DFT results

[transition-state theory on HSE06-D3(BJ)//r2SCAN+rVV10] a-Si3N4 with an areal density of 4.3 per nm² for NH2 and 4.3 per nm² for NH, reaction N-H* + MoO2Cl2 → N-MoO2Cl* + HCl at a full inhibitor layer of 1,2-ethanedithiol (bound by ethanedithiol + NH2* → C2H5S2* + NH3; 3.4 per nm²), less one molecule per cell,, in-plane cell area 1.16 nm², pressure of the gas 10 Pa (remark: not checked against measurements; an unconfirmed saddle; its edge-sharing tetrahedra may be unusually reactive; one patch of a glass that a learned potential made; the reference layer relaxed to a lower form; the slab has a lower form; with estimated vibrations): base-10 logarithm of the unimolecular rate constant from the adsorbed state in s⁻¹ at 400 °C = 5.7
[PBEsol ΔSCF on r2SCAN+rVV10 geometries] gaseous methoxytrimethylsilane (SiMe3(OMe)), C atom (bonded to 3 H and Si; one of 3 alike), in the isolated-molecule limit: C 1s photoelectron peak position on a vacuum-referenced binding-energy scale calibrated with one experimental line = 289.88 eV, C 1s BE shift from C with 4 bonded H neighbors in CH4 vapor = -0.96 eV
[DD-r2SCAN] m-HfO2, Fe_Hf center, net magnetization 5 μB (q = +1), 4 μB (q = 0) (remark: the spin is unsure; a lower electronic state was found; such values missed their lab check): energy of the effective phonon mode at charge +1, 1D configuration coordinate for the +1/0 transition = 27 meV, E(q = 0, Req of q = +1) − E(q = 0, Req of q = 0) = 1.37 eV, dimensionless Huang–Rhys coupling constant S for the defect relaxing in charge state 0 from its charge +1 geometry = 41, energy of the effective phonon mode at charge 0, 1D configuration coordinate for the +1/0 transition = 29 meV, PL FWHM (0 K, electron capture, initial charge +1) = 0.54 eV
[PBE0-D3(BJ)//ωB97X-D3(BJ)] gas-phase dissociative electron attachment e⁻ + SeMe(SiH3) → Se(SiH3)⁻ + CH3 (remark: not checked against measurements): 0 K thermochemical limit for the reaction = 0.02 eV
[a mean-field microkinetic model on optB88-vdW//rev-vdW-DF2 (worse than guessing on published processes)] NiAl thermal ALD with alternating Ni(CO)4 and Al(CH3)3 pulses, Ni(CO)4 first, on NiAl(110) with mixed Al–Ni termination, doses: 10 Pa for 2 s then 100 Pa for 10 s, with 5 s purges (remark: this model missed its lab check; growth from the precursor alone may be false; the model has no sink for the precursor's carbon, so any that stays limits growth; saturation is unsure, as dense layers rebuild the surface; no growth of NiAl, with solid C favoured; that may be false, as this functional puts deposition too far uphill; not yet steady): net growth per cycle (GPC) of Al at 200 °C = 0.00 atoms/nm², net growth per cycle (GPC) of Ni at 200 °C = 0.012 atoms/nm²
[LAK on r2SCAN geometries] amorphous Ga-Zn mixed oxide with a molar Ga-to-Zn ratio of 1:1, Zn atom (neighbours O at 1.90, 1.93 and 1.94 Å; nearest metal Ga at 2.82 Å; 2.62 Å from the defect) at an O vacancy (charge +1; the missing O was bonded to 2 Ga and 1 Zn; nearest metals Ga at 1.8 Å, Ga at 1.9 Å, Zn at 2.6 Å, Ga at 3.5 Å and Ga at 3.8 Å) (remark: not checked against measurements; a learned potential made the glass; the isotropic part lacks core polarization; this form is never the stable one in HSE06): isotropic part of the ⁶⁷Zn hyperfine interaction = -3.8 MHz, smallest-magnitude principal value of the ⁶⁷Zn hyperfine tensor = -2.8 MHz, intermediate-magnitude principal value of the ⁶⁷Zn hyperfine tensor = -4.0 MHz, largest-magnitude principal value of the ⁶⁷Zn hyperfine tensor = -4.5 MHz
[rev-vdW-DF2 with HSE06 band edges] ZnTe (F-43m), Ru on Zn's site, with the pure elements as reservoirs (remark: not checked against measurements): formation energy ΔEf with the Fermi level at the center of the bandgap = 3.09 eV, thermodynamically stable charge state at EF = E_VBM + Eg/2 = 0.00 e
[transition-state theory on optB88-vdW//r2SCAN+rVV10] Ru (0001), bare, reaction Hf(NMe2)4 → Hf(NMe2)3* + NMe2* (Hf(NMe2)4 = tetrakis(dimethylamido)hafnium) at a full inhibitor layer of pyridine (bound by pyridine → pyridine*; 2.5 per nm²), in-plane cell area 1.57 nm², pressure of the gas 10 Pa (remark: not checked against measurements; from a constrained structure, not a true saddle; with estimated vibrations): base-10 logarithm of the unimolecular rate constant from the adsorbed state in s⁻¹ at 250 °C = -14.6
[r2SCAN] low-density a-InGaZnO4 (ρ = 5.24 g/cm³), Ga atom (bonded to 4 O; 3.80 Å from the defect) at an O vacancy holding one H (charge +1; as H on metal; the missing O was bonded to 1 In, 1 Ga and 1 Zn; nearest metals In at 2.1 Å, Zn at 2.4 Å, Ga at 3.3 Å, In at 3.5 Å and Zn at 3.7 Å) (remark: such values missed their lab check; a learned potential made the glass; includes a lasting rearrangement of the glass; the sign means little, as η is near 1): nuclear quadrupole coupling constant C_Q of ⁷¹Ga = -13.0 MHz, asymmetry parameter of the nuclear quadrupole interaction = 0.93
[ωB97X-D3(BJ)] gaseous CFBr3⁺, doublet, rearranged, cation of: tribromofluoromethane: charge on the C atom from Hirshfeld population analysis (HPA) = 0.09 e, charge on the F atom from Hirshfeld population analysis (HPA) = 0.01 e, lowest net atomic charge on Br from Hirshfeld population analysis = 0.18 e, maximum Hirshfeld partial charge among the Br atoms = 0.36 e, integrated spin density on the C atom (Hirshfeld partitioning) = 0.02, integrated spin density on the F atom (Hirshfeld partitioning) = 0.00
[r2SCAN+rVV10//rev-vdW-DF2] reaction RhCp(CO)2(g) + 2 Al(CH3)3(g) → RhAl(s) + AlCp(g) + 2/3 CH2CHCCH(g) + 2 CO(g) + H2(g) + 10/3 CH4(g) (remark: this method missed its lab check, putting depositions too far uphill): electronic reaction energy ΔEr = 0.86 eV, Gibbs reaction energy at 200 °C, all gases at 1 bar each = -1.99 eV, Gibbs reaction energy at 300 °C, all gases at 1 bar each = -2.52 eV, Gibbs reaction energy at 400 °C, all gases at 1 bar each = -3.04 eV
[HSE06] oxygen interstitial defect in amorphous In-Ga-Zn oxide of metal composition In:Ga:Zn = 2:3:1, at a site where it rests at charge 0 as a peroxide ion, with O bonded to Ga at 1.95 Å, In at 2.11 Å, and O bonded to Ga at 2.09 Å, In at 2.17 Å, In at 2.27 Å (remark: a learned potential made the glass; not checked against measurements, and a related check on crystals missed; one site in one model): transition level ε(0/2-) measured from the VBM = 1.56 eV